Computed values

1. amorphous Si3N4 with 4.3 NH2 and 4.3 NH per nm², HfCl4 adsorbed on a full inhibitor layer of benzotriazole (bound by benzotriazole + NH2* → C6H4N3* + NH3; 3.4 per nm²), less one molecule per cell,, 1.16 nm² cell: ωB97M-V//r2SCAN+rVV10 (remark: not checked against measurements; one patch of a glass that a learned potential made; the slab has a lower form) E_ads of the molecule (negative = bound) -1.58 eV
2. hydroxylated rutile SnO2(110), with 4.7 terminal OH and 4.7 bridging OH per nm², (dimethylamino)trimethylsilane adsorbed, 1.29 nm² supercell: HSE06-D3(BJ)//r2SCAN+rVV10 (remark: not checked against measurements; a lower, reacted state exists; sensitive to the slab's thickness) E_ads of the molecule (negative = bound) -0.82 eV
3. Mo(110) with a (2×1) overlayer of 0.5 ML O in threefold hollow sites, Mo(CO)6 adsorbed, 1.12 nm² supercell: rev-vdW-DF2//r2SCAN+rVV10 (remark: not checked against measurements) E_ads of the molecule (negative = bound) -0.52 eV
4. clean ruthenium (0001) surface, H2O adsorbed on a full inhibitor layer of hexafluoroacetylacetone (enol) (bound by Hhfac → C5HO2F6* + ½ H2; 2.5 per nm²), 1.57 nm² supercell: r2SCAN+rVV10 (remark: this method missed its lab check on layers' densities and losses; includes a rearrangement of the surface) E_ads of the molecule (negative = bound) -0.78 eV
5. amorphous HfO2 with 6.7 OH per nm², bis(ethylcyclopentadienyl)ruthenium adsorbed on a full inhibitor layer of trimethoxy(propyl)silane (bound by Si(nPr)(OMe)3 + H* → SiC5H13O2* + CH4O; 2.5 per nm²), less one molecule per cell,, 1.19 nm² cell: optB88-vdW//r2SCAN+rVV10 (remark: not checked against measurements; one patch of a glass that a learned potential made) E_ads of the molecule (negative = bound) -1.27 eV
6. hydroxylated monoclinic ZrO2(-111), with 4.5 bridging OH per nm², MoCl5 adsorbed on a full inhibitor layer of (dimethylamino)trimethylsilane (bound by SiMe3(NMe2) + H* → SiC3H9* + C2H7N; 3.0 per nm²), 1.33 nm² cell: HSE06-D3(BJ)//r2SCAN+rVV10 (remark: not checked against measurements) E_ads of the molecule (negative = bound) -0.55 eV
7. amorphous Si2N2O (1.7 NH2/nm², 3.4 OH/nm², 3.4 NH/nm²), MoF6 adsorbed, 1.18 nm² supercell: HSE06-D3(BJ)//r2SCAN+rVV10 (remark: not checked against measurements; includes a surface proton's move; one patch of a glass that a learned potential made; the slab has a lower form) E_ads of the molecule (negative = bound) -1.21 eV
8. a-WO3 with 4.1 OH/nm² (W native oxide model), MoCl5 adsorbed on a full inhibitor layer of (dimethylamino)trimethylsilane (bound by SiMe3(NMe2) + H* → SiC3H9* + C2H7N; 2.7 per nm²), less one molecule per cell,, 1.46 nm² supercell: rev-vdW-DF2//r2SCAN+rVV10 (remark: not checked against measurements; one patch of a glass that a learned potential made) E_ads of the molecule (negative = bound) -0.71 eV
9. clean (100)-oriented TiN surface, MoO2Cl2 adsorbed on a full inhibitor layer of ethanethiol (bound by EtSH → C2H5S* + ½ H2; 5.0 per nm²), 1.78 nm² supercell: r2SCAN+rVV10 (remark: not checked against measurements) E_ads of the molecule (negative = bound) -0.29 eV
10. clean copper (111) surface, tetrakis(ethylmethylamido)hafnium adsorbed on a full inhibitor layer of acetylacetone (enol) (bound by Hacac → C5H7O2* + ½ H2; 2.7 per nm²), less one molecule per cell,, 1.48 nm² supercell: r2SCAN+rVV10 (remark: not checked against measurements) E_ads of the molecule (negative = bound) -1.17 eV
11. clean tungsten (110) surface, bis(ethylcyclopentadienyl)ruthenium adsorbed, 1.13 nm² supercell: r2SCAN+rVV10 (remark: crowded by its periodic images; the adsorbed molecule has a nearly broken bond) E_ads of the molecule (negative = bound) -4.36 eV
12. amorphous Al2O3 with 7.2 OH per nm², MoO2Cl2 adsorbed on a full inhibitor layer of aniline (bound by aniline + OH* → C6H6N* + H2O; 4.5 per nm²), less one molecule per cell,, 1.11 nm² cell: r2SCAN+rVV10 (remark: not checked against measurements; one patch of a glass that a learned potential made; the slab has a lower form) E_ads of the molecule (negative = bound) -0.62 eV
13. methylated amorphous SiO2 (a model of SiOCH), with 2.8 Si-CH3 and 1.4 OH per nm², pentakis(dimethylamido)tantalum adsorbed on a full inhibitor layer of bis(dimethylamino)dimethylsilane (bound by SiMe2(NMe2)2 + H* → SiC4H12N* + C2H7N; 0.7 per nm²), 1.45 nm² cell: rev-vdW-DF2//r2SCAN+rVV10 (remark: not checked against measurements; one patch of a glass that a learned potential made; the slab may have a lower form) E_ads of the molecule (negative = bound) -0.66 eV
14. amorphous Ta2O5 with 4.7 OH per nm², butylphosphonic acid adsorbed, 1.27 nm² cell: optB88-vdW//r2SCAN+rVV10 (remark: not checked against measurements; one patch of a glass that a learned potential made; the slab has a lower form) E_ads of the molecule (negative = bound) -2.25 eV
15. clean platinum (111) surface, ethanol adsorbed, 1.07 nm² supercell: RPBE//r2SCAN+rVV10 (remark: not checked against measurements; its electronic state is in doubt) E_ads of the molecule (negative = bound) 0.17 eV
16. Si(100)-(2×1), with one H on each dimer atom, MoO2Cl2 adsorbed, 1.18 nm² cell: HSE06-D3(BJ)//r2SCAN+rVV10 (remark: not checked against measurements; a lower, reacted state exists) E_ads of the molecule (negative = bound) -0.64 eV
17. amorphous TiO2 film surface with an areal OH density of 4.1/nm², tricarbonyl(trimethylenemethane)ruthenium adsorbed on a full inhibitor layer of bis(dimethylamino)dimethylsilane (bound by SiMe2(NMe2)2 + H* → SiC4H12N* + C2H7N; 2.0 per nm²), 1.46 nm² supercell: optB88-vdW//r2SCAN+rVV10 (remark: not checked against measurements; one patch of a glass that a learned potential made) E_ads of the molecule (negative = bound) -0.79 eV